lithium aluminum vanadium fluoride LiAlVF$_6$ [P4$_2$nm] by r2SCAN+U => volume 11 Å³ per atom